When a surface Ga atom (bonded to 3 O, and to C of the adsorbate; 1.9 Å below the adsorbate-free surface's top heavy atom) beside intact adsorbed hexafluorobutadiene on bare a-InGaZnO4 (at a coverage of 0.86/nm²) is calculated with r2SCAN+rVV10 (remark: one small patch, and a learned potential made the glass; a bond of the surface opens), the minimum bond distance r_min(Ga–O) is 1.82 Å, the largest bonded Ga–O distance is 1.91 Å and the Ga(surface)-C(adsorbate) bond distance is 2.01 Å. We ran r2SCAN+rVV10 on hydroxylated monoclinic-phase HfO2(-111) with 2.3 terminal OH/nm² and 2.3 bridging OH/nm², after adsorbing 4.6 HF/nm² (surface unit cell of 1.31 nm²) (remark: a rebuilt layer, which a real surface needn't reach) and found that its mean Bader charge of added F bonded to 1 Hf is -0.79 e and its mean F-Hf bond length for added fluorine bonded to 1 Hf is 2.088 Å. When bis(acetylacetonato)dioxomolybdenum adsorbed on β-Si3N4(0001) surface with OH and NH densities of 6.0 and 6.0 nm⁻², respectively (1.50 nm² supercell, gas pressure 10 Pa) is calculated with transition-state theory on ωB97M-V//r2SCAN+rVV10 (remark: not checked against measurements; the slab has a lower form), the lg θeq for molecular adsorption at 250 °C, with no reactions considered is -3.0. We ran transition-state theory on rev-vdW-DF2//r2SCAN+rVV10 on the reaction [C5H7O2]* + MoCl5 → Cl* + [C5H7O2]MoCl4* at a full inhibitor layer of acetylacetone (enol) (bound by Hacac → C5H7O2* + ½ H2; 2.7 per nm²) on clean (110) surface of tungsten (1.48 nm² supercell, gas pressure 10 Pa) (remark: not checked against measurements; a lower path may exist; from a constrained structure, not a true saddle; other bonds change too; the top may be a constrained point on the way into the layer; with estimated vibrations) and found that its decadic logarithm of the reverse reaction rate constant, k in s⁻¹, at 400 °C is 5.0. When the reaction O-H* + MoCl5 → O-MoCl4* + HCl at a full inhibitor layer of bis(dimethylamino)dimethylsilane (bound by SiMe2(NMe2)2 + H* → SiC4H12N* + C2H7N; 2.1 per nm²), less one molecule per cell, on amorphous SiO2 with 4.1 OH per nm² (1.45 nm² cell) is calculated with optB88-vdW//r2SCAN+rVV10 (remark: not checked against measurements; one patch of a glass that a learned potential made; the reference layer relaxed to a lower form; the slab has a lower form), the transition-state energy referenced to the reactants at infinite separation is -0.06 eV, the activation energy from the adsorbed state is 0.79 eV, the ETS(inhibited) − ETS(uninhibited), each at its best site is 0.56 eV, the reaction energy before product desorption, relative to the separated reactants is -0.59 eV and the ΔE_rxn (separated reactants → separated products) is -0.21 eV. We ran vdW-DF2 on NF3 adsorbed on bare CoSi2(111), ending in a Si-Co-Si trilayer (coverage 0.91 per nm², reacted: split into N (on Co and Si) and 3 × F (on Si), 3 F-N bonds opened) (remark: not checked against measurements; other products may be lower) and found that its ΔE_ads, reactive, from the gas phase (exothermic < 0) is -10.51 eV. When the reaction dmbd* → CH3C(CH)C(CH2)CH3* + H* on Ru(10-15) (dmbd: 2,3-dimethylbutadiene) is calculated with harmonic transition-state theory on optB88-vdW//rev-vdW-DF2 (remark: the same calculation in rev-vdW-DF2 missed its lab check on barriers), the log10(k1/s⁻¹), forward step, T = 200 °C is 5.0, the log10(k1/s⁻¹), forward step, T = 300 °C is 6.4, the log10(k1/s⁻¹), forward step, T = 400 °C is 7.5, the log10 of the reverse reaction rate per site in s⁻¹ at unit coverages and 300 °C is 7.7 and the log10 of the reaction probability per incident gas molecule at 300 °C is 0.0. We ran r2SCAN on HSE06 geometries on the vacancy-O pair (Va_{Al}–O_{N}) in AlN (charge 0, spin 1, about Cs symmetry, nucleus: N with 3 Al at 1.87 to 1.88 Å, with the most spin, mean of 2 alike) and found that its e²Qq/h (¹⁴N) is 4.78 MHz and its site spin magnetisation (Voronoi-cell integration) is 0.720 electrons. We ran HSE06 on an As atom occupying a Zr lattice site (As_{Zr}) in monoclinic ZrO2 (charge 0, spin 1/2, about C1 symmetry, nucleus: O with 3 Zr at 2.10 to 2.18 Å, 2.62 Å from the atom with the most spin) (remark: this charge is never the stable one) and found that its smallest-magnitude principal value of the ¹⁷O hyperfine tensor is -29.2 MHz, its ¹⁷O principal hyperfine coupling constant (middle by magnitude) is -29.3 MHz, its largest-magnitude principal value of the ¹⁷O hyperfine tensor is -67.3 MHz and its core-polarization contribution to the ¹⁷O isotropic hyperfine coupling constant is 10.3 MHz. When the etch step (*Si)2SiF2 + H2O2(g) → (*Si)SiF2(OH) + *Si(OH) (H2O2 breaking the Si-Si back bond; once the site has reacted with 1 HF) on Si(111) whose top-layer Si atoms each carry one H (surface unit cell of 1.15 nm²) is calculated with RPBE//r2SCAN+rVV10 (remark: not checked against measurements), the reaction energy relative to the separated reactants is -3.58 eV. When the gas-phase dissociation Hf(NMe2)4 → Hf(NMe2)3 + NMe2 is calculated with PBE0-D3(BJ)//ωB97X-D3(BJ) (remark: not checked against measurements), the bond dissociation energy at 0 K is 3.95 eV. We ran PBE0-D3(BJ)/SMD//B3LYP-D4 on the aqueous cleavage of the Ge-N bond of Ge(OH)3-NH2 (a cluster model of the oxidised surface of a nitride of Ge) by HF (3 further explicit waters, etchant at 1 mol/L, associative path) (remark: this method missed its lab check; a structure keeps a stray imaginary mode) and found that its Gibbs free energy change ΔG on going from the separated reactants to the second TS (Ge–N scission) at 25 °C is -3.0 kJ/mol.